DFT results

crystal & case & functional & remark & distance between the central Au atom and a coordinating I atom [angstrom] & I–Au–I angle [degrees] \\
\hline
gaseous AuI2⁺ & triplet, cation of: gold diiodide & ωB97X-D3(BJ) & a ground state's spin is unsure & 2.525 & 179 \\